DFT results

Task: estimate the a calculation of effective masses (r2SCAN on HSE06's structure, without spin-orbit coupling) result for BaSrTiO4 (I4mm).
Answer: highest hole effective mass in any crystal direction 2.52 m0, splitting between the top two valence bands at the VBM 0.54 eV, smallest splitting between the lowest and next conduction bands near the conduction band minimum 0.83 eV and smallest separation ΔE_min to the next band for near-edge hole states 0.04 eV